| Formula | Space group | Case | Functional | Remark | Result |
|---|---|---|---|---|---|
| Ba4Ir2AlGa | Pm | - | HSE12s | - | cell volume per atom 37.3 A^3/atom |
| Al2Ga3InN6 | P3m1, No. 156 | neutral missing N atom (v_{N}) (site 4 of 6), 36-atom simulation cell | r2SCAN | doubtful | M_tot per cell 0.125 μ_B; maximum spin magnetic moment on a single atom 0.017 μ_B |
| Cd3HgMg4S2Se6 | Cm, No. 8 | - | PBEsol | - | cell volume per atom 26.4 A^3/atom |
| AuBaMg2Pt | I4mm, No. 107 | (100) slab, d_slab = 6.6 Å | vdW-DF3-opt1 | doubtful | average DOS within approximately ±0.2 eV of the Fermi level 0.305 states/eV per atom |